crystal & space group & method & heat of formation [eV per atom] \\
\hline
MgSO3·5H2O & P1 & r²SCAN & -1.3 \\
HfFeCoH3 (hafnium iron cobalt hydride) & #5 & GGA-PBEsol & -0.2 \\
Sn2WO7 (tin tungsten oxide) & #4 & r2SCAN+rVV10 & -2.1 \\
V2GeAs & P21/m & r²SCAN & -0.4 \\
Ba2(AsO4)F & #122 & r²SCAN & -2.8 \\
Ca2TiSe4 (calcium titanium selenide) & #227 & r²SCAN & -1.7 \\
Sn2SiO4 & #115 & r2SCAN+rVV10 & -2.1 \\
Sc3InSe6 (scandium indium selenide) & #141 & r2SCAN+rVV10 & -1.6 \\
Ti2Zn3Si & P4/mmm & r²SCAN & -0.3 \\
Mn3NiSi4 (manganese nickel silicide) & #146 & r²SCAN & -0.3 \\
Ba2RuO4(O2) & Pbcm & r²SCAN & -1.8 \\
Y3Rh2Ge & Pnma & r²SCAN & -0.8 \\
GaSiAsO5 & P1 & r2SCAN+rVV10 & -2.2 \\
Ta3Pt4C & P4/nmm & r²SCAN & -0.7 \\
ScCoNi3As4 (scandium cobalt nickel arsenide) & #156 & r2SCAN+rVV10 & -0.4 \\
Ag2ZnRuO4 (silver zinc ruthenium oxide) & #13 & r²SCAN & -0.9 \\
antiperovskite Ca3SnO & #221 & r2SCAN+rVV10 & -1.8 \\
TiGe2N4 & #148 & r²SCAN & -0.6 \\
Bi2VO4 (bismuth vanadium oxide) & #2 & r2SCAN+U+rVV10 & -1.7 \\
YNi2C2 (yttrium nickel carbide) & #26 & r²SCAN & -0.1 \\
Y3MgSn2 intermetallic & #131 & r²SCAN & -0.7 \\
ZrTa2Ge3 (zirconium tantalum germanide) & #57 & r²SCAN & -0.5 \\
YNiCoO4 (yttrium nickel cobalt oxide) & #2 & r2SCAN+U & -2.1 \\
SrCr3Ga5 intermetallic & #156 & r²SCAN & -0.2 \\